| formula | symmetry | case | method | remark | result | measured |
|---|---|---|---|---|---|---|
| L10 FeNi | P4/mmm | - | M06-SX | - | mean density of states in a window of roughly ±0.2 eV centred on E_F 0.321 states/eV per atom; spin polarisation near the Fermi level -44.08 %; max. atomic spin moment m_s 3.146 μB | Fe0.5Ni0.5 (alloy, Fm-3m): ordered moment = 2.54 μB (single crystal, for Fe, 300 K, disordered, neutron scattering) |
| In2CdCs4Cl12 | R-3m | - | HSE | - | volume per atom 31.1 Å3/atom | - |
| In3Al2GaN5As | Cm | - | LAK | - | mean density of states in a window of roughly ±0.4 eV centred on E_F 0.068 states/eV per atom | - |
| CsNa2PO4 | I-42m | on the lattice of CsNa2VO4 | DD-RSH-CAM | - | computed electronic band gap 8.08 eV | - |
| Tl3SeO4F | I4/mcm | - | r²SCAN | - | computed E_g^dir 3.337 eV | - |
| IrTi2 | Fd-3m | biaxially strained by +1.2% in the (111) plane | GGA-PBEsol | - | mean density of states in a window of roughly ±0.4 eV centred on E_F 1.256 states/eV per atom; E(ε) − E(0) 2.688 meV/atom; half-trace of the in-plane stress tensor (compression negative) 2.566 GPa | - |
| scandium arsenide | Pm-3m | same cell size and shape as ScSb | rSCAN | doubtful | Fermi-surface average of v_F 3.034 10⁵ m/s | - |
| Fe2Pd3Co4 | C2/m | - | PBEsol+DMFT | - | maximum dynamically screened moment of a d shell in the paramagnetic state 2.483 μB; largest instantaneous d-electron local moment 2.743 μB | - |
| Cu6WTi2 | P6/mmm | under 4.5 GPa | GGA-PBEsol | - | mean density of states in a window of roughly ±0.2 eV centred on E_F 0.350 states/eV per atom | - |
| NiPtBa2Sb2 | P-6m2 | - | r²SCAN | - | softest optical mode frequency at q = 0 (negative if unstable) 37.80 1/cm | - |
| PuTl3 | Pm-3m | +4.5% biaxial strain in the (111) plane, other dimensions held | TM | - | mean density of states in a window of roughly ±0.4 eV centred on E_F 1.942 states/eV per atom; max. atomic spin moment m_s 5.534 μB | - |
| Cs2GeI4 | I4/mmm | - | GGA-PBEsol | - | softest optical mode frequency at q = 0 (negative if unstable) 30.53 1/cm | - |